{"formula": "trigonal kalsilite (KAlSiO4)", "xc": "HSE", "calculated energy band gap [eV]": 6.39}
{"formula": "Li3Ag2H2", "sg": "R-3m", "xc": "vdW-DF3-opt2", "atomic volume [Å³ per atom]": 11.6}
{"formula": "Tl2SiF6", "sg": "Fm-3m", "xc": "r²SCAN", "calculated energy band gap [eV]": 5.37}
{"formula": "Ti2B2N", "sg": "R-3m", "xc": "r²SCAN", "atomic volume [Å³ per atom]": 8.9}
{"formula": "HfAsNBr2", "sg": "P21/m, no. 11", "xc": "r²SCAN", "high-frequency dielectric constant": 5.39}
{"formula": "K2SnGeSb2", "sg": "R3m, no. 160", "xc": "HSE", "calculated minimum direct energy gap [eV]": 0.65}
{"formula": "LaNi2ZnAl4", "sg": "Immm", "xc": "r²SCAN", "r2SCAN resistivity of a square wire of width 8 nm at room temperature [micro-ohm cm]": 27.2}
{"formula": "La2PBr2", "sg": "P-3m1", "xc": "r²SCAN+rVV10", "ρ_calc [g cm⁻³]": 4.95, "E_compound − E_competing phases [meV/atom]": -16, "cohesive energy (E_coh) [eV/atom]": 5.07, "total density of states (TDOS) at E_F [per eV per atom]": 0.33}
{"formula": "PtCuZn", "sg": "Cmmm", "xc": "r²SCAN", "atomic volume [Å³ per atom]": 13.4}
{"formula": "Ge2SiSe4", "sg": "Pc, no. 7", "xc": "r²SCAN", "E_f [eV/atom]": -0.31}
{"formula": "CsZrBrCl6", "sg": "P-1, no. 2", "xc": "r²SCAN", "E_f [eV/atom]": -1.71}
{"formula": "VSbO4", "sg": "I41/amd, no. 141", "xc": "HSE", "calculated minimum direct energy gap [eV]": 2.30}